- H₂O adsorbed on a bare GaN(101̄0) slab, coverage 1.01 per nm², reacted: split into OH (on Ga) and H (on N), 1 O-H bond opened: rev-vdW-DF2//r2SCAN+rVV10 (remark: not checked against measurements) E_ads for reactive adsorption from the gas phase (negative if exothermic) -2.25 eV
- gaseous WCl5(NCMe), name: (acetonitrile)pentachlorotungsten: ωB97X-D3(BJ) widest Cl–W–N angle 180 °
- an isolated pair of neutral Ge and Pt atoms, lowest electronic state found, head-on collision, by centre-of-mass energy: scalar-relativistic LDA (remark: not checked against measurements) internuclear separation at closest approach for E = 1000 eV 0.673 Å, internuclear separation at closest approach for E = 3000 eV 0.4982 Å
- Al₃Sc (scandium trialuminide) (Pm3̄m), Mn substituting for Al (MnAl), rich limits set by the pure elements or spontaneous vacancies, ignoring other compounds: optB86b-vdW on r2SCAN geometries (remark: not checked against measurements) dissolution energy of Mn from bulk Mn (Al-rich) 0.58 eV, dissolution energy of Mn from bulk Mn (Sc-rich) -0.06 eV
- Ta(NMe2)5 adsorbed on bare bixbyite Y2O3(111), coverage 0.52 per nm², intact: HSE06-D3//r2SCAN+rVV10 (remark: not checked against measurements) electronic adsorption energy ΔE_ads, exothermic negative -2.66 eV
- interstitial H in amorphous In-Ga-Zn oxide (In:Ga:Zn = 5:1:6), 162-atom sample no. 6, Fermi level at the conduction band minimum, against ½H2: HISS (remark: a learned potential made the glass; not checked against measurements; includes a lasting rearrangement of the glass) formation energy at the energetically preferred site for a hydroxyl beside a pair of trapped electrons, net charge -1 0.20 eV
- clean, unfunctionalized surface of amorphous HfO₂, reaction MoCl5 → MoCl4* + Cl* at a full inhibitor layer of butanethiol (bound by BuSH → C4H9S* + H*; 0.8 per nm²), 1.19 nm² cell: optB88-vdW//r2SCAN+rVV10 (remark: not checked against measurements; one patch of a glass that a learned potential made) reaction energy from the separated reactants to the adsorbed products -2.82 eV
- isolated N atom on free-standing pristine single-layer 1H-MoS₂: r2SCAN+rVV10 (remark: r2SCAN+rVV10 missed the one such barrier measured; bonds of the sheet break open) energy of the membrane-crossing transition state relative to the separated atom and sheet 0.23 eV, energy relative to ½ N2 (at the transition state for passing through) 5.01 eV
- Cu (copper) (Fm3̄m), W_Cu-H_i pair, 108-site supercell, 3.23 Å apart, sharing 3 host neighbours, H beside 6 Cu: r2SCAN meta-GGA relaxation volume change ΔV_rel on pairing 0.2 Å3, max. displacement of a matrix atom 0.06 Å, W Bader charge 0.55 e, closest W-Cu contact 2.54 Å, displacement of W from the ideal lattice site 0.05 Å, H Bader charge -0.26 e
- 4H-carborundum (P6₃mc), Cr substituting for C (CrC), 4H polytype, quasi-cubic (k) C site, charge +1, 3 unpaired electrons, Cr relaxed off the site, like an interstitial beside a vacancy, no free-carrier scattering, 1e20 defects/cm³, averaged over directions: r2SCAN + T-matrix and Boltzmann transport (remark: this method missed its lab check on dopants that give free carriers; the defect's scattering is probably a little low; leaves out scattering by the defect's spin or reorientation) lattice thermal conductivity at 300 K with defect scattering from force-constant changes only 179 W m⁻¹ K⁻¹
- substitutional Mn on the W site next to S vacancy in freestanding 2H-WS₂ monolayer: HSE06 hybrid DFT (remark: not checked against measurements) association energy (positive if bound) for neutral pair from neutral constituents 1.19 eV
- pair of neutral Sn and Hg atoms in vacuum, lowest electronic state found, spin-unrestricted: scalar-relativistic r2SCAN net unpaired electron count at an internuclear distance of 0.9 Å 0.00, net unpaired electron count at an internuclear distance of 1 Å 0.00, net unpaired electron count at an internuclear distance of 1.1 Å 0.00, net unpaired electron count at an internuclear distance of 1.2 Å 2, net unpaired electron count at an internuclear distance of 1.3 Å 2, net unpaired electron count at an internuclear distance of 1.4 Å 2
- vacancy-compensated Co-doped Pca2₁ HfO₂, Co on 6.25% of cation sites and vacancies on 3.12% of O sites, stress-free, one quasi-random Hf30Co2O62 cell, uniform polarization reversal with the polar and spacer layers swapping roles: r2SCAN+rVV10 mean anion displacement relative to the cations 0.530 Å, mean effective charge of an anion over its switching displacement -1.95 e
- sphalerite (zinc monosulfide), missing S atom (VS), in its lowest form at each charge: r2SCAN meta-GGA (remark: not checked against measurements) P_min (q = 0), lowest principal value of the elastic dipole tensor Pij (P > 0 for expansion) -11.8 eV, second-largest principal component of the elastic dipole tensor for charge state 0 (positive if the defect expands the lattice) -11.8 eV, elastic dipole tensor, max. principal value (q = 0, > 0 for expansion) -5.2 eV
- amorphous Si2N2O with 1.7 NH2, 3.4 OH and 3.4 NH per nm², C atom (in C5HF6O2, which has no bond to the surface; bonded to 3 F and C; one of 2 alike) of reacted hexafluoroacetylacetone (enol) (split into C5HF6O2 (with no bond to the surface) and H (on N)), coverage 0.85 per nm²: PBEsol ΔSCF on r2SCAN+rVV10 geometries (remark: its lab check passed, but had no case like this; one small patch, and a learned potential made the glass; the surface is metastable, as it has a lower form; other products may be lower) C 1s XPS binding energy referred to the vacuum level of the surface before adsorption and calibrated to a single measured peak 296.33 eV
- gas-phase dissociative ionization e⁻ + tBuNH2 → (CH3)2CNH2⁺ + CH3 + 2 e⁻, parent molecule: tert-butylamine: CCSD(T)//ωB97X-D3(BJ) reaction threshold energy from thermochemistry at 0 K 8.77 eV
- the gas-phase ion-pair formation e⁻ + MgCp(NHMe) → Mg(NHMe)⁺ + Cp⁻ + e⁻: B2GP-PLYP-D3(BJ)//ωB97X-D3(BJ) (remark: not checked against measurements) reaction threshold energy from thermochemistry at 0 K 8.75 eV
- fluorinated m-ZrO₂(1̄11) with 18.0 F/nm², ligand transfer F* + TiCl4 → Cl* + TiFCl3, which hands Cl to a top Zr atom (originally bonded to 5 F and 3 O), 1.33 nm² cell: r2SCAN+rVV10 (remark: the starting site has a lower form; the surface is metastable, as it has a lower form) r(Cl-Zr) at the TS, bond formed 2.74 Å, r(Ti-F) at the TS, bond formed 1.90 Å, Ti-Cl separation at the saddle point (bond broken in the reaction) 2.96 Å, F-Zr separation at the saddle point (bond broken in the reaction) 2.17 Å, ν_imag of the transition state (lower bound) 44 cm-1
- the product complex of the gas-phase ligand exchange MoO2Cl2 + AlI3 → MoO2ClI + AlClI2, singlet: ωB97X-D3(BJ) distance between the Al and Cl atoms that become bonded in the reaction 2.18 Å, Al-Cl MBO (bond formed on reaction) 0.84
- substitutional Ag at a lattice site 3.9 Å below the stepped Ru(101̄5) surface: rev-vdW-DF2 (remark: this method missed its lab check on pure metals) substitution energy of Ag for Ru relative to bulk Ag and bulk Ru 1.68 eV
- Ge–H bond cleavage in the germanium cluster model GeH(GeH₃)₂-H by OH⁻ in aqueous solution, 6 further explicit waters, etchant at 1 mol/L, direct path with no adduct: ωB97M-V/SMD//B3LYP-D4 (remark: this method missed its lab check; ωB97M-V's barriers for Ge and SiGe are far above those from measured etch rates) gas-phase electronic energy component of the Gibbs free energy of activation at 25 °C 35.3 kJ mol⁻¹, implicit-solvent correction to the activation free energy at 25 °C 35.9 kJ mol⁻¹, vibrational zero-point term in the activation Gibbs energy at T = 25 °C -4.0 kJ mol⁻¹, thermal enthalpy correction to ΔG‡ (excluding ZPE) at 25 °C 1.1 kJ mol⁻¹, −TΔS contribution to ΔG‡ at 25 °C 48.7 kJ mol⁻¹
- the gas-phase dissociative ionization e⁻ + iBu → Me2C=CH2 + H⁺ + 2 e⁻, parent molecule: isobutyl radical: PBE0-D3(BJ)//ωB97X-D3(BJ) (remark: not checked against measurements) reaction threshold energy from thermochemistry at 0 K 14.98 eV
- Sn(NMe2)4 adsorbed on Si(110), with one H on each top Si atom, coverage 0.80 per nm², intact: ωB97M-V//r2SCAN+rVV10 (remark: not checked against measurements) electronic adsorption energy ΔE_ads, exothermic negative -0.70 eV
- amorphous In-Ga-Zn oxide (In:Ga:Zn = 3:2:1), O atom (neighbours Ga at 1.80 Å (which has 4 O), Ga at 1.84 Å (3 O), Zn at 1.97 Å (4 O); 3.05 Å from the defect) at an O vacancy (charge +1; the missing O was bonded to 1 In, 1 Ga and 1 Zn; nearest metals Ga at 1.9 Å, Zn at 2.5 Å, In at 2.6 Å, In at 3.1 Å and Ga at 3.4 Å): HSE06 on r2SCAN geometries (remark: a learned potential made the glass; it may ionize in a larger cell; this form is never the stable one in HSE06) l = 0 component of the spin population in the atom's PAW augmentation sphere 0.005 electrons, α minus β p-electron population in the atom's PAW sphere 0.038 electrons